{"compound": "boron diffusion from below toward the Cu(100) surface", "system": "1.7 B/nm², most stable site at 2.15–4.3 Å depth → most stable site at depth ≤ 2.15 Å", "method": "BEEF-vdW on rescaled rev-vdW-DF2 geometries", "remark": "not checked against measurements; a whole plane shifted sideways, so it may depend on the slab's size", "overall classical barrier height (ZPE excluded) [eV]": 0.60}
{"compound": "gas-phase silylation Rh(hfac)(CO)2 + SiHCl3 → Rh(SiCl3)(CO)2 + Hhfac", "system": "Hhfac: hexafluoroacetylacetone (enol), hfac: hexafluoroacetylacetonate", "method": "PBE0-D3(BJ)//ωB97X-D3(BJ)", "remark": "not checked against measurements; an atom bridges the metal and another atom in the product", "298 K reaction enthalpy [kJ/mol]": 83.9}
{"compound": "the reaction SiH2Cl2* → SiHCl2* + H* on Ni/Si-terminated NiSi(111) precovered with 2.6 PF3 per nm²", "system": "1.16 nm² cell", "method": "RPBE//rev-vdW-DF2", "remark": "the barrier may be too high, as the path starts above the reactants' lowest state; the layer rearranges into a higher form than its reference, and a lower one may exist", "activation energy of the reverse reaction from the separately adsorbed products [eV]": 2.10, "apparent activation energy relative to the gas-phase reactant [eV]": 1.61}
{"compound": "InTe monolayer with the GaSe structure on polar monolayer Ga2Se3 with the α-In2Se3 structure", "system": "√3×√3 on 2×2 cells, rotated by 30°, the polar layer strained to fit, the polar layer's dipole towards GaSe-type InTe, which lies on its fourfold side", "method": "optB86b-vdW", "remark": "not checked against measurements; sensitive to the choice of valence shells", "binding energy per area between adjacent layers [meV/Å^2]": 15.30, "vertical distance between the nearest atomic planes of adjacent layers [Å]": 3.580}
{"compound": "m-HfO2", "system": "Ti_{Hf}–Ba_{Hf} pair, charge -1, spin 1/2, about C1 symmetry, nucleus: Ti with 6 O at 1.85 to 2.18 Å, part of the defect, 2.97 Å from the atom with the most spin", "method": "PBEsol on HSE06 geometries", "remark": "not checked against measurements; this charge is never the stable one", "⁴⁷Ti quadrupolar coupling constant [MHz]": -27.9}
{"compound": "Al2Au", "space_group": "Fm-3m, no. 225", "system": "freestanding 1.04 nm (111) film, 9 atomic layers, Al termination top and bottom, bulk-truncated d_12(Al–Au) = 0.87 Å", "method": "PBEsol + non-self-consistent spin-orbit coupling on rescaled r²SCAN geometries", "Fermi-level DOS per atom [states/(eV atom)]": 0.558}
{"compound": "HfZrO4", "space_group": "Pc", "system": "Al on Hf's site next to F on O's site, polar orthorhombic phase, Hf and Zr in alternate (001) planes, charge +1, spin 1/2, on the O site with 2 Hf and 1 Zr at a mean 2.11 Å, about C1 symmetry, nucleus: Zr with 7 O at 2.02 to 2.43 Å, 2.43 Å from the atom with the most spin", "method": "DFT-HSE06", "remark": "a lower, rearranged state exists; the isotropic part is numerically unsure by about 3 MHz; the isotropic part lacks core polarization", "a_iso(⁹¹Zr) [MHz]": 7.68}
{"compound": "dissociation of adsorbed Hf(NH3)I2 into adsorbed Hf(NH3)I and I on the Hf/N-terminated HfN(100) surface", "method": "RPBE//rev-vdW-DF2", "remark": "this method puts whole depositions too far uphill", "ΔE_rxn (species adsorbed separately) [eV]": 0.21}
{"compound": "Nb4N3", "space_group": "I4/mmm, no. 139", "system": "vacancy-mediated migration of Mg, substitutional on the Nb site, paired with V_Nb", "method": "PBEsol on r²SCAN geometries", "remark": "not checked against measurements", "solute–vacancy binding enthalpy at 0 K (positive when the pair is bound) [eV]": 0.07}
{"compound": "Si(100)-(2×1):F with F–Si–Si–F dimers", "system": "surface F atom (bonded to Si, and to Al of the adsorbate; level with the adsorbate-free surface's top heavy atom) beside intact adsorbed AlMe2(OiPr), adsorbed at a surface density of 0.85 × 10¹⁴ per cm²", "method": "r²SCAN on r²SCAN+rVV10 geometries", "remark": "at best metastable, as a reacted form is lower", "Bader atomic charge q(F) in the electronic ground state [e]": -0.92, "Bader charge on core-ionised F, counting the hole's positive charge [e]": -0.13}
{"compound": "Ruddlesden-Popper phase Ca4Zr3O10", "system": "(001) film, -2% epitaxial strain, P21/c structure", "method": "r²SCAN+rVV10", "remark": "not checked against measurements; the Ruddlesden-Popper cell can't hold tilts that may lower it", "O contribution to the valence band maximum": 0.95, "CBM Zr fraction": 0.80, "CBM Ca fraction": 0.11, "CBM O fraction": 0.09}
{"compound": "OH-terminated α-cristobalite SiO2(101) bearing 4.9 single Si–OH groups per square nanometer", "system": "C atom (in C4H12NO3Si; bonded to 2 H, N and C) of the adsorbed product of the step O-SiH2(NEt2)* + O3 → O-SiH2(NEtCHMe-OOOH)* (earlier: SiH2(NEt2)2 binds at O-H and loses NEt2 as HNEt2), adsorbed at a surface density of 0.61 × 10¹⁴ per cm²", "method": "PBEsol ΔSCF on r²SCAN+rVV10 geometries", "remark": "not checked against measurements; the product may have lower forms", "C 1s CLS relative to the free SiH2(NEt2)2 molecule, C bound to 2 H, N and C [eV]": 0.21}
{"compound": "lone Pt adatom on stepped Ti(0001) at the B step (triangular microfacet)", "method": "transition-state theory on r²SCAN+rVV10 with PBEsol's prefactor", "remark": "this method missed its lab check on barriers", "single-path rate of adatom descent at the step via the hopping mechanism at 25 °C [s⁻¹]": 1.1e-11, "single-path rate of adatom descent at the step via the hopping mechanism at 100 °C [s⁻¹]": 5.2e-07, "single-path rate of adatom descent at the step via the hopping mechanism at 250 °C [s⁻¹]": 0.11, "single-path rate of adatom descent at the step via the hopping mechanism at 400 °C [s⁻¹]": 99}
{"compound": "amorphous oxide with a metal composition of In:Ga:Zn = 1:2:1", "system": "O atom (bonded to 2 Ga and 1 Zn; 3.72 Å from the defect) at an O vacancy holding one H (charge +1; as H on metal; the missing O was bonded to 1 In, 1 Ga and 1 Zn; nearest metals Ga at 1.8 Å, Zn at 2.3 Å, In at 2.6 Å, Ga at 3.2 Å and Zn at 3.3 Å)", "method": "LAK on r²SCAN geometries", "remark": "such values missed their lab check; a learned potential made the glass", "¹⁷O quadrupole coupling constant (C_Q) [MHz]": 5.17}
{"compound": "SiH(NMe2)3 adsorbed on bare wurtzite ZnO(10-10)", "system": "coverage 0.75 per nm², reacted: split into SiC6H18N3 (on O and Zn) and H (on Zn), 1 Si-H bond opened", "method": "ωB97M-V//r²SCAN+rVV10", "remark": "not checked against measurements; other products may be lower", "reactive adsorption energy from the gas (negative if exothermic) [eV]": -2.97}
{"compound": "the reaction NiCl2* → NiCl* + Cl* on Al/Ni-terminated NiAl(110) precovered with 5.3 C2H5 per nm²", "system": "0.94 nm² cell", "method": "optB88-vdW//rev-vdW-DF2", "remark": "this method puts whole depositions too far uphill; the layer rearranges into a lower form than its reference; an adsorbed state may be short-lived; the layer has a lower arrangement that the search missed", "ΔE_rxn (species adsorbed separately) [eV]": -0.80}
{"compound": "single B adatom on the Re(0001) surface", "method": "r²SCAN+rVV10", "closest Re separation at the diffusion saddle point (lowest-barrier hop) [Å]": 2.00, "height above the topmost atom of the clean surface at the saddle point of the lowest-barrier hop [Å]": 1.33, "Bader charge at the saddle point of the lowest-barrier hop [e]": -0.28, "absolute Hirshfeld spin moment of the adatom at the saddle point of the easiest hop [μB]": 0.00}
{"compound": "clean α-Al2O3(1-102) surface", "system": "surface Al atom (bonded to 5 O, and to O of the adsorbate; 0.2 Å below the adsorbate-free surface's top heavy atom; one of 2 alike) beside reacted acetic acid (split into C2H3O2 (on Al) and H (on O)), adsorbed at a surface density of 0.82 × 10¹⁴ per cm²", "method": "r²SCAN ΔSCF on r²SCAN+rVV10 geometries", "remark": "its calibration, in a metal, may not carry over; other products may be lower", "Al 2p3/2 core ionization energy (relative to the vacuum level of the surface with no adsorbate, calibrated using one experimental peak) [eV]": 79.32}
{"compound": "monoclinic-phase (001) HfO2 on top of a-SiO2", "system": "O vacancy with added N (charge +2; spin moment 1 μB; 0.3 Å into the amorphous SiO2 from the interface; nearest its centre are N at 0.0 Å, O at 1.4 Å and Si at 1.8 Å) in a stack", "method": "PBEsol on HSE06 geometries", "remark": "atoms' shifts narrowly missed their lab check; one small model of the interface; includes a wider rearrangement of the stack; atoms move off their sites", "defect-induced initial-state O 1s CLS of a single atom at 2.9 Å from the centre of the defect [eV]": 0.56, "initial-state contribution to the defect-induced O 1s binding-energy shift ΔE_B of an individual atom 3.0 Å from the defect center (algebraically lower of 2 distinct shifts at that distance) [eV]": 0.67, "initial-state contribution to the defect-induced O 1s binding-energy shift ΔE_B of an individual atom 3.0 Å from the defect center (algebraically higher of 2 distinct shifts at that distance) [eV]": 0.89, "defect-induced initial-state O 1s CLS of a single atom at 3.2 Å from the centre of the defect [eV]": 1.31, "defect-induced initial-state O 1s CLS of a single atom at 3.3 Å from the centre of the defect [eV]": 0.65, "defect-induced initial-state Hf 4f CLS of a single atom at 3.3 Å from the centre of the defect [eV]": 0.81}
{"compound": "gallium zinc oxide (amorphous, 2 Ga per 1 Zn)", "system": "Ga atom (bonded to 4 O at 1.80 to 1.88 Å), pristine, quenched model 7", "method": "HSE06 on r²SCAN geometries", "remark": "such values missed their lab check; a learned potential made the glass", "⁷¹Ga QCC (C_Q) [MHz]": -10.1}
{"compound": "gallium zinc oxide (amorphous, 1 Ga per 5 Zn)", "system": "Zn atom (bonded to 4 O at 1.94 to 2.01 Å) (the lower in coupling of 2 such), pristine, quenched model 5", "method": "HSE06 on r²SCAN geometries", "remark": "such values missed their lab check; a learned potential made the glass", "⁶⁷Zn NQCC (C_Q) [MHz]": 7.5}
{"compound": "SiC (4H polytype, (11-20) face, H-covered)", "system": "reaction CH4(g) + H* → CH3* + H2(g) (exchange with a surface group; the two bonds swap partners) at a surface Si atom, 1.07 nm² supercell", "method": "r²SCAN+rVV10", "change in zero-point energy from the adsorbed initial state to the transition state [eV]": -0.06, "ΔZPE (separated reactants → transition state) [eV]": -0.05, "ΔE_ZPE for reactant adsorption before reaction [eV]": 0.01, "zero-point energy correction to the reaction energy (separated reactants to separated products) [eV]": -0.17}
{"compound": "dissociation of adsorbed HCOOH into adsorbed COOH and H on Ir(211) at an EtCp precoverage of 1.6 nm⁻²", "system": "surface cell area 1.82 nm²", "method": "r²SCAN+rVV10//rev-vdW-DF2", "remark": "not checked against measurements", "ΔE_rxn (species adsorbed separately) [eV]": -1.19}
{"compound": "otherwise H-terminated Ge(001)-(2×1)", "system": "reaction SiH3* + H* → SiH2* + H2(g) (elimination from an adsorbed fragment; the group's H leaves with the other site's H) at neighbouring atoms of two dimers in one row (Ge-SiH3 and Ge-H), 2.56 nm² surface cell", "method": "transition-state theory on r²SCAN+rVV10", "remark": "not checked against measurements", "decadic logarithm of the kinetic constant for passing over the barrier, k in s⁻¹, at 300 °C": -5.6, "decadic logarithm of the kinetic constant for passing over the barrier, k in s⁻¹, at 400 °C": -2.5, "decadic logarithm of the kinetic constant for passing over the barrier, k in s⁻¹, at 500 °C": -0.2}
{"compound": "Mo5Si3-on-Mo5Si3(110) thermal ALD (Si-terminated starting surface, MoO2Cl2 pulse then SiH4 pulse)", "system": "doses: 10 Pa for 2 s then 100 Pa for 10 s, with 5 s purges", "method": "a mean-field microkinetic model on rev-vdW-DF2 (worse than guessing on published processes)", "remark": "this model missed its lab check; some by-products' volatility is assumed; saturation is unsure, as dense layers rebuild the surface; no growth of Mo5Si3, with solid SiO2 favoured; that may be false, as this functional puts deposition too far uphill", "net GPC (Mo, 100 °C) [atoms/nm²]": 0.00, "net GPC (Si, 100 °C) [atoms/nm²]": 0.00, "net GPC (Mo, 200 °C) [atoms/nm²]": 0.00, "net GPC (Si, 200 °C) [atoms/nm²]": 0.00, "net GPC (Mo, 300 °C) [atoms/nm²]": 0.00, "net GPC (Si, 300 °C) [atoms/nm²]": 0.00}
{"compound": "amorphous oxide with a metal composition of In:Ga:Zn = 3:2:1", "system": "O atom (bonded to 1 In, 1 Ga and 1 Zn; to 1 In, 1 Ga and 2 Zn without the defect; 2.74 Å from the defect) at an O vacancy (charge +2; the missing O was bonded to 3 In; nearest metals In at 2.0 Å, In at 2.3 Å, In at 2.4 Å, Ga at 3.1 Å and Ga at 3.4 Å)", "method": "LAK on r²SCAN geometries", "remark": "such values missed their lab check; a learned potential made the glass", "¹⁷O quadrupole coupling constant (C_Q) [MHz]": 4.71}
{"compound": "the reaction MoCp2Cl2* → MoCpCl2* + (Cp)* on Mo(110) precovered with 3.4 C2H5 per nm²", "system": "1.75 nm² cell", "method": "harmonic transition-state theory on RPBE//rev-vdW-DF2", "remark": "any barrier to entering the layer is left out; only an estimate, as no saddle converged; may be too fast, as any rise to the separated fragments isn't counted", "log10 γ (reaction probability per gas-phase collision with the surface, no blocking by the layer, 300 °C)": -7.9}
{"compound": "BN", "space_group": "F-43m, no. 216", "system": "B_{N}, total magnetic moment 2 μB for q = 0 and 1 μB for q = -1", "method": "HISS", "remark": "the spin is unsure; this method missed its lab check", "(0/-1) CTL above the VBM [eV]": 2.96, "(0/-1) CTL below the CBM [eV]": 3.69}
{"compound": "amorphous In-Ga-Zn oxide (In:Ga:Zn = 3:1:1)", "system": "O atom (bonded to 3 In and 1 Zn at 1.96 to 2.18 Å), defect-free, quenched sample 7", "method": "HSE06 on r²SCAN geometries", "remark": "such values missed their lab check; a learned potential made the glass", "¹⁷O quadrupole coupling constant (C_Q) [MHz]": 1.51}
{"compound": "amorphous In-Ga-Zn oxide (In:Ga:Zn = 1:4:1)", "system": "Ga atom (neighbours O at 1.82, 1.86 and 1.95 Å; nearest metal Zn at 2.62 Å; 3.17 Å from the defect) with the most spin in its sphere at an O vacancy holding one H (charge 0; as H on metal; the missing O was bonded to 1 In, 1 Ga and 1 Zn; nearest metals Zn at 2.3 Å, Ga at 2.4 Å, In at 2.6 Å, Ga at 2.9 Å and Zn at 3.1 Å)", "method": "HSE06 on r²SCAN geometries", "remark": "a learned potential made the glass; this form is never the stable one in HSE06", "spin-up minus spin-down s-electron count in the atomic PAW sphere [electrons]": 0.124, "p spin population ρ_p inside the atom's PAW sphere [electrons]": 0.103, "spin-up minus spin-down d occupation in the atom's PAW sphere [electrons]": 0.012}
{"compound": "indium gallium oxide (amorphous, 1 In per 2 Ga)", "system": "In atom (neighbours O at 2.10, 2.10, 2.14 and 2.16 Å; H at 1.86 Å; nearest metal In at 3.10 Å; 1.86 Å from the defect) at interstitial H (charge -1; as H on metal; nearest metals In at 1.9 Å, In at 2.0 Å, Ga at 3.2 Å, Ga at 3.2 Å and In at 3.5 Å)", "method": "LAK on r²SCAN geometries", "remark": "such values missed their lab check, which had only other elements; a learned potential made the glass; usually not the lowest form at this charge; includes a lasting rearrangement of the glass", "¹¹⁵In quadrupolar coupling constant C_Q [MHz]": -214, "electric-field-gradient (EFG) asymmetry η": 0.60}
{"compound": "(0001) face of ruthenium with 25% of its hcp hollows filled by oxygen in a 2×2 superstructure", "system": "C atom (in a molecule with no bond to the surface; bonded to 3 H and O) of intact adsorbed SiMe3(OMe), adsorbed at a surface density of 0.99 × 10¹⁴ per cm²", "method": "RPBE ΔSCF on r²SCAN+rVV10 geometries", "remark": "its lab check passed, but had no case like this", "C 1s core-level binding energy relative to E_F (calibrated against one experimental peak) [eV]": 286.08}